{"formula": "SiOCH model surface of methylated a-SiO2 (2.8 Si-CH3/nm², 1.4 OH/nm²)", "case": "reaction O-H* + Mo(NMe2)4 → O-Mo(NMe2)3* + HNMe2 (Mo(NMe2)4 = tetrakis(dimethylamido)molybdenum), 1.45 nm² surface unit cell", "xc": "rev-vdW-DF2//r2SCAN+rVV10", "remark": "r2SCAN+rVV10 missed its lab check on barriers; one patch of a glass that a learned potential made; the slab may have a lower form", "Ea from the adsorbed state [eV]": 0.12, "transition-state energy referenced to the reactants at infinite separation [eV]": -0.73}
{"formula": "monoclinic IGZO", "sg": "P2/m, #10", "case": "Au atom occupying a Ga lattice site (Au_Ga), ordered Ga/Zn rows, net charge +1, S = 1/2 spin state, roughly Cs-symmetric", "xc": "r2SCAN on HSE06 geometries", "combined contribution of all gold atoms to the net spin magnetisation [electrons]": 0.25, "combined contribution of all gallium atoms to the net spin magnetisation [electrons]": -0.01, "combined contribution of all indium atoms to the net spin magnetisation [electrons]": 0.00, "combined contribution of all oxygen atoms to the net spin magnetisation [electrons]": 0.71, "combined contribution of all zinc atoms to the net spin magnetisation [electrons]": 0.05}